Calculated properties

1. Si self-diffusion along the Σ5 (210)[001] symmetric tilt grain boundary in diamond-cubic Si, charge 0: DD-PBE0 (remark: not checked against measurements; a lower path may exist) Em of the Si vacancy along [001] 1.78 eV, Em of the Si vacancy along [12̄0] 1.99 eV, energy barrier for migration of silicon self-interstitials parallel to [001] 0.72 eV, energy barrier for migration of silicon self-interstitials parallel to [12̄0] 0.73 eV